[r²SCAN+U] Ba2Ni2ClF7 in P2_1/m: mean force-constant self-term for Ba = 97 N/m, mean force-constant self-term for Ni = 226 N/m, mean force-constant self-term for Cl = 65 N/m, mean force-constant self-term for F = 96 N/m
[r2SCAN meta-GGA] Ga-1212 (Sr2YCu2GaO7): mean force-constant self-term for Sr = 112 N/m, mean force-constant self-term for Y = 176 N/m, mean force-constant self-term for Cu = 243 N/m, mean force-constant self-term for Ga = 355 N/m, mean force-constant self-term for O = 169 N/m
[r²SCAN+rVV10] barium palladium selenide Ba6PdSe5 in C2/m: mean force-constant self-term for Ba = 64 N/m, mean force-constant self-term for Pd = 28 N/m, mean force-constant self-term for Se = 59 N/m
[r2SCAN meta-GGA] calcium aluminum oxide CaAl2O4 in P2_1/m: mean force-constant self-term for Ca = 153 N/m, mean force-constant self-term for Al = 348 N/m, mean force-constant self-term for O = 257 N/m
[r2SCAN meta-GGA] potassium copper sulfide KCu3S2 in C2/m: mean force-constant self-term for K = 33 N/m, mean force-constant self-term for Cu = 64 N/m, mean force-constant self-term for S = 115 N/m
[r²SCAN+rVV10] CdInAsS in R3m: mean force-constant self-term for Cd = 84 N/m, mean force-constant self-term for In = 149 N/m, mean force-constant self-term for As = 162 N/m, mean force-constant self-term for S = 113 N/m
[r²SCAN+rVV10] gallium sulfide Ga2S3 in I4_1md: mean force-constant self-term for Ga = 192 N/m, mean force-constant self-term for S = 155 N/m
[r2SCAN meta-GGA] terbium iridium germanide TbIr2Ge2 in P4/nmm: mean force-constant self-term for Tb = 70 N/m, mean force-constant self-term for Ir = 210 N/m, mean force-constant self-term for Ge = 191 N/m
[r2SCAN meta-GGA] KAu(NO3)4 in P21/c: mean force-constant self-term for K = 32 N/m, mean force-constant self-term for Au = 485 N/m, mean force-constant self-term for N = 919 N/m, mean force-constant self-term for O = 393 N/m
[r²SCAN+rVV10] C7H6N4Zn in C2/c: mean force-constant self-term for Zn = 203 N/m, mean force-constant self-term for C = 803 N/m, mean force-constant self-term for N = 636 N/m, mean force-constant self-term for H = 226 N/m
[r2SCAN meta-GGA] titanium germanide Ti6Ge5 in Ibam: mean force-constant self-term for Ti = 159 N/m, mean force-constant self-term for Ge = 158 N/m
[r2SCAN meta-GGA] SrCu2GeS4 in P3221: mean force-constant self-term for Sr = 57 N/m, mean force-constant self-term for Cu = 61 N/m, mean force-constant self-term for Ge = 250 N/m, mean force-constant self-term for S = 140 N/m